Computed values

Formula & Symmetry & Case & experimental value & Theory & Result \\
\hline
magnesium selenide & R3m, No. 160 & - & MgSe (zincblende, F-43m): band gap 4.0 eV & r²SCAN+rVV10 & calculated energy band gap 3.32 eV \\
Cr$_{4}$TaTi & F$\bar{4}$3m, No. 216 & - & - & HSE & lowest zone-center optical phonon frequency (negative if imaginary) 185.1 cm-1 \\
Sn$_{2}$PbSrO$_{6}$ & R3, No. 146 & [0001] axis strained uniaxially by +0.8% & - & GGA-PBEsol & ε(0) 14.8 \\
wurtzite cadmium selenide & - & ε$_{biax}$ = -0.5% in the (10$\bar{1}$0) plane & - & BEEF-vdW & E$_{strain}$ 0.404 meV atom⁻¹; direction-averaged in-plane stress σ$_{ip}$ (positive for tension) -0.299 GPa \\
beryllium acetylide & P4$_{2}$/mnm, No. 136 & - & - & evGW@r²SCAN & calculated minimum direct energy gap 3.910 eV \\
GaInB$_{2}$N$_{4}$ & I$\bar{4}$2m, No. 121 & - & - & PBEsol on HSE06 bands+SOC & spherically averaged electron mobility μ$_{n}$ (300 K) 576.2 cm²/(V s); μ$_{n}$ (⊥ c, T = 300 K) 566.0 cm²/(V s); electron mobility (∥ c, 300 K) 596.5 cm²/(V s); electron mobility parallel to the applied stress at room temperature 596.5 cm²/(V s); mean electron mobility transverse to the applied stress at room temperature 566.0 cm²/(V s); μ$_{h}$ (300 K, directional average) 89.46 cm²/(V s) \\
KCs$_{2}$OI & P4/mmm, No. 123 & - & - & SevenNet-l3i5 (machine-learned potential) & ΔE$_{f}$ -1.27 eV per atom \\
AlGa$_{2}$NP$_{2}$ & Imm2, No. 44 & - & - & LDA & calculated minimum direct energy gap 0.357 eV \\